Calculated properties

Calculations on gadolinium-doped HfO$_{2}$ in the polar Pca2_1 phase, Gd on 6.25% of cation sites with compensating V_O on 1.56% of O sites (clamped to the polar phase's (111) plane at -2% biaxial strain, in its own lowest orientation, one quasi-random Hf30Gd2O63 cell) with DFT (PBEsol) (remark: not checked against measurements) yield a short lattice constant of the pseudocubic cell of 5.013 Å, an intermediate pseudo-cubic cell parameter of 5.045 Å and a length of the longest pseudocubic cell edge of 5.198 Å.
With r2SCAN meta-GGA, we obtain for an O atom (bonded to 3 In and 1 Ga; to 2 In and 1 Ga without the defect; 3.87 Å from the defect) at an O vacancy holding one H (charge -1; as H on metal; the missing O was bonded to 1 In, 1 Ga and 1 Zn; nearest metals Zn at 1.7 Å, In at 1.9 Å, Ga at 2.3 Å, Ga at 2.6 Å and Ga at 3.1 Å) in amorphous InGaZnO$_{4}$ (a-InGaZnO$_{4}$) (remark: not checked against measurements; a learned potential made the glass; it may ionize in a larger cell; metals trap two of the electrons, and in HSE06 such forms are almost never as stable as charge +1; without the cell's charged background, about 0.2 eV higher per unit of positive charge; with the core hole its sign may differ) an initial-state O 1s core-level binding energy shift relative to the O average in the defect-free film of 0.16 eV and an initial-state ΔBE(O 1s) vs. the same atom without the defect of -0.04 eV.
Calculations on a Si atom (bonded to 4 O at 1.61 to 1.63 Å; 2.3 Å from the defect's centre; 4.2 Å into the amorphous SiO2 from the interface) at an O vacancy (charge +2; 6.2 Å into the amorphous SiO2 from the interface) in a stack of monoclinic HfO$_{2}$(001) film on an amorphous SiO$_{2}$ substrate with r²SCAN ΔSCF on HSE06 geometries (remark: atoms' shifts narrowly missed their lab check; one small model of the interface; includes a wider rearrangement of the stack; not converged with the cell's size; the frozen core made Si's shifts 12% too large in test molecules) yield a Si 2p chemical shift from the average binding energy in the bulk-like region of the amorphous SiO$_{2}$ in the absence of the defect of 0.39 eV.
Calculations on an ordered monolayer of the aminosilane C15H35NOSi (O-H* + R-SiMe2(NMe2) → O-SiMe2R* + HNMe2, R = 11-hydroxyundecyl) on hydroxylated α-Al$_{2}$O$_{3}$(0001) (15.3 bridging OH/nm²) (3.41 molecules per nm², 2 per cell) with r²SCAN+rVV10 on rev-vdW-DF2 geometries (remark: this kind of calculation missed its lab check; such changes were mostly too negative) yield a work function shift relative to the uncoated surface, from the vacuum potential step in the absence of band bending of 0.15 eV.
With r2SCAN meta-GGA, we obtain for aluminum on the silicon site near the SiO$_{2}$/silicon(001) interface (3.6 Å into the Si from interface 1) (remark: one site in one model; shallow levels aren't counted) an equilibrium charge state for any Fermi level position in the Si gap of -1 e.
With PBEsol on r²SCAN geometries, we obtain for a substitutional Ni impurity at the N site in VN (space group P-6m2, no. 187) (rich limits set by the pure elements or spontaneous vacancies, ignoring other compounds) (remark: not checked against measurements) a heat of solution of bulk nickel at the V-rich limit of 5.02 eV and a heat of solution of bulk nickel at the N-rich limit of 7.77 eV.
With optB86b-vdW on r²SCAN geometries, we obtain for Cr solute in NbN (space group P-6m2, no. 187) (rich limits set by the pure elements or spontaneous vacancies, ignoring other compounds) (remark: the same calculation in r2SCAN missed its lab check) an equilibrium activation energy Q for diffusion via Nb vacancies in the Nb-rich limit, measured from its lowest-energy site of 6.59 eV and an equilibrium activation energy for diffusion by the Nb vacancy mechanism, relative to its most stable site (N-rich limit) of 3.92 eV.
With transition-state theory with Eckart tunneling on ωB97M-V//ωB97X-D3(BJ), we obtain for the gas-phase ligand exchange ReF6 + TiCl4 → ReClF5 + TiCl3F (remark: not checked against measurements; strong spin-orbit coupling is left out) a base-10 logarithm of the limiting high-pressure rate constant k$_{∞}$ in cm³ molecule⁻¹ s⁻¹ at 100 °C of -22.8, a base-10 logarithm of the limiting high-pressure rate constant k$_{∞}$ in cm³ molecule⁻¹ s⁻¹ at 200 °C of -21.1, a base-10 logarithm of the limiting high-pressure rate constant k$_{∞}$ in cm³ molecule⁻¹ s⁻¹ at 300 °C of -20.1 and a base-10 logarithm of the limiting high-pressure rate constant k$_{∞}$ in cm³ molecule⁻¹ s⁻¹ at 400 °C of -19.3.
With r²SCAN on r²SCAN+rVV10 geometries, we obtain for intact adsorbed AlMe3 on AlN (10-10) face with all top aluminum sites singly occupied by NH$_{2}$ and all top nitrogen sites singly occupied by hydrogen (coverage 1.08 per nm²) a vacuum level with the adsorbate relative to that of the adsorbate-free surface of 1.16 eV.
Calculations on AsH$_{3}$ on C-type (bixbyite) In$_{2}$O$_{3}$(111) after fluorination to 3.4 bridging F per square nanometre (coverage 0.56 per nm², intact) with ωB97M-V//r²SCAN+rVV10 (remark: not checked against measurements) yield an adsorption energy E$_{ads}$ (negative = exothermic) of -0.70 eV.
Calculations on the reaction Si-CH3 + HBr → Si-Br + CH4 of one molecule with one Si-CH3 bond in porous organosilicate glass (SiCOH) with two methyl groups to three Si (modelled as Si27C18O45H54) (at one 1.84 Å bond picked as typical, with the attacked Si bonded to 3 O and 1 C, and the leaving C to 3 H and 1 Si at angles of 110°, 110° and 112° to the bond) with r²SCAN on r²SCAN+rVV10 geometries (remark: the same calculation in r2SCAN+rVV10 missed its lab check on reaction energies; the glass is a bond-switching model) yield a final-state energy relative to the free reactant molecule and pristine glass (by-product in the gas phase, negative if exoergic) of -0.95 eV.
With r²SCAN ΔSCF on r²SCAN+rVV10 geometries, we obtain for a surface Ga atom (bonded to 3 As, and to Cl of the adsorbate; 0.3 Å below the adsorbate-free surface's top heavy atom) beside the adsorbed product of the step TiCl4 → TiCl3* + Cl* on bare (110) face of GaAs (coverage 0.74 per nm²) (remark: its lab check passed, but had no case like this; the product may have lower forms) a Ga 2p3/2 relative binding energy (substrate line set to zero) of 0.13 eV, a ΔBE_initial(Ga 2p3/2) vs. substrate peak of -0.20 eV and a final-state (screening) contribution to the Ga 2p3/2 binding energy shift from the substrate line of 0.33 eV.
Calculations on the dissociation of SiCl$_{4}$* into SiCl$_{3}$* and Cl* on the Si-terminated C54 TiSi$_{2}$(111) surface precovered with 13.2 F atoms/nm² (1.36 nm² cell) with r²SCAN+rVV10//rev-vdW-DF2 (remark: the same calculation in rev-vdW-DF2 missed its lab check on clean surfaces' barriers; the surface itself rearranges; the layer rearranges into a lower form than its reference; the layer has a lower arrangement that the search missed; the barrier may be too high, as the path starts above the reactants' lowest state; counts from the reactant's rearranged layer; the top may be too high, as its layer is in a higher form than the reactant's; the search may have missed a lower arrangement of the layer; may include a further rebuilding of the surface; the layer is metastable) yield an activation energy from the adsorbed reactant of 2.87 eV.
With rev-vdW-DF2, we obtain for an ordered monolayer of the sulfonic acid C12H26O3S (R-SO3H → RSO3* + H*, R = dodecyl, H* on a surface anion) on bare monoclinic ZrO$_{2}$(001) substrate (3.73 molecules per nm², 1 per cell) (remark: this kind of calculation missed its lab check; such changes were mostly too negative; the surface may rebuild to a lower form) a work function shift relative to the uncoated surface, from the vacuum potential step in the absence of band bending of -0.96 eV.
With r²SCAN+rVV10, we obtain for the ligand transfer F* + HI → I* + HF, which hands I to a top La atom (originally bonded to 9 F) on (0001)-oriented LaF$_{3}$ surface (1.33 nm² cell) (remark: other bonds change too) a ZPE correction to E$_{ads}$ before reaction of 0.03 eV and a zero-point energy correction to the reaction energy, from separated reactants to separated products of 0.08 eV.
Calculations on a substitutional N impurity at the O site in rutile GeO$_{2}$ (space group P4$_{2}$/mnm, no. 136) (net spin 1 μB at charge +4 and 0 μB at charge +3, in a metastable form at charge +3) with DD-r²SCAN (remark: it has rearranged away from the named sites; the same atoms are lower as another defect; one charge is never the lowest (negative U); such values missed their lab check) yield a vertical emission energy for radiative electron capture at charge state +4 of 1.76 eV and a vertical photoionisation energy for hole release from charge state +4 of 3.24 eV.
Calculations on a Zn atom (neighbours O at 1.93, 1.94 and 1.95 Å; H at 1.68 Å; nearest metal Ga at 2.82 Å; 1.68 Å from the defect) at an O vacancy with one H 2.1 Å away (charge -1; as H on metal; the missing O was bonded to 1 Ga and 2 Zn; the metals nearest to the vacant site are Ga at 1.4 Å, Zn at 1.7 Å, Zn at 1.7 Å, Zn at 2.9 Å and Ga at 3.2 Å) in amorphous Ga-Zn oxide (Ga:Zn = 1:5) with r²SCAN ΔSCF (remark: not checked against measurements; a learned potential made the glass; metals trap two of the electrons, and in HSE06 such forms are almost never as stable as charge +1; without the cell's charged background, about 0.2 eV higher per unit of positive charge) yield a ΔE$_{B}$(Zn 2p) with respect to the pristine-film Zn average of -0.25 eV.
Calculations on a neutral Si atom on Sb's site in bare AlSb(110) (1.61 nm² cell) with r²SCAN+rVV10 yield a mean Si–host bond length ⟨d⟩ at a site in the outermost atomic layer of 2.43 Å, a mean distance from Si in the second atomic layer to its bonded host neighbours of 2.45 Å, a d$_{mean}$ of the Si–host bonds, Si in the 3rd atomic layer of 2.46 Å, a fourth-layer mean Si–host bond length of 2.45 Å and an average Si–host bond length for Si in the sixth atomic layer of 2.46 Å.
Calculations on the third transition state in the aqueous cleavage of the Si-Ge bond of Si(OH)2-Ge on an edge of a ten-atom cage cut from silicon and capped with H, as on a (100) face, with Si elsewhere (a cluster model of SiGe) by HF2⁻ (3 further explicit waters, etchant at 1 mol/L, associative path; at this point: H transfer) with ωB97M-V/SMD//B3LYP-D4 yield a q$_{IAO}$(central Si) of 1.59 e and a q$_{IAO}$(leaving Ge) of -0.28 e.
Calculations on the complex formed by a Mg vacancy and a substitutional N impurity at the O site in rock-salt MgO (charge 0, spin 1/2, about Cs symmetry, nucleus: Mg with 5 O at 2.03 to 2.16 Å and 1 N at 2.21 Å, 2.21 Å from the atom with the most spin, mean of 2 alike) with HSE06 hybrid DFT (remark: this charge is never the stable one) yield a magnesium-25 quadrupole coupling constant eQV_zz/h of 3.08 MHz, a quadrupolar asymmetry parameter η$_{Q}$ of 0.82, an atomic spin population (Voronoi partitioning) of -0.002 electrons, a N$_{s}$↑ − N$_{s}$↓ in the atom's PAW sphere of -0.001 electrons and a N$_{p}$↑ − N$_{p}$↓ in the atom's PAW sphere of -0.001 electrons.
Calculations on C on O's site next to Ta on Hf's site in HfZrO4 (space group Pc) (polar orthorhombic phase, Hf and Zr in alternate (001) planes, charge +3, at a 3-fold site of O, C1 symmetry, local vibrational mode: the only one) with r2SCAN meta-GGA (remark: its lab check passed, but had no case like this) yield a change in harmonic wavenumber when the defect's carbon-12 atom is replaced by carbon-13 of -30.2 cm-1.
With PBE0-D4//rev-vdW-DF2, we obtain for solid La(C5HMe4)3 (C5HMe4 has SMILES Cc1c(C)c(C)[cH-]c1C) (molecular crystal, space group R-3, 2 formula units per primitive cell, hypothetical packing copied from the Ce analogue) (remark: the same calculation in rev-vdW-DF2 missed its lab check on differences between like compounds; melting and decomposition are ignored; this method overstates metal-organics' vapor pressures, on average over tenfold) a log10 VP (Pa, 25 °C) of -4.0, a log10 VP (Pa, 200 °C) of 3.9, a log10 VP (Pa, 250 °C) of 5.1, a log10 VP (Pa, 300 °C) of 6.1 and a subl. temp. (VP = 1 mmHg) of 418 K.
Calculations on AlAs (F-43m) with C on 3.12% of the As sites (6.8×10²⁰ cm⁻³) (periodic array of neutral dopants, at the undoped r2SCAN lattice, no spin-orbit coupling) with HSE06 on r²SCAN geometries (remark: not checked against measurements) yield a Fermi level penetration into the valence band (rigid bands of the pure host, same hole density) of 0.150 eV and an electronic density of states at E$_{F}$ from the undoped band structure, held rigid with the same number of valence band holes of 6.7e+21 per eV per cm³.
Calculations on an O dangling bond (backed by one Al) with added H near the interface of amorphous Al2O3 on monolayer MoS2 (0.3 Å into the amorphous Al2O3 from interface 2) with HISS (remark: one site in one model; shallow levels aren't counted; a lower structure may be missing; a form with H as a separate proton is probably lower) yield a stable net charge for a Fermi energy anywhere between the band edges of the MoS$_{2}$ monolayer of 0.00 e.